DFT results

r²SCAN predicts that Ni2Pt2GeSi (P4mm) has a volume of 13.1 Å^3/atom.

r²SCAN+rVV10 gives trigonal BaTaSbS6 (No. 149) a linear pressure coefficient of Eg of -21.2 meV/GPa, a computed volumetric deformation potential of the energy gap of 0.83 eV, a computed direct band gap deformation potential ∂Eg,dir/∂ln V of 0.07 eV and a bulk modulus of 39.0 GPa.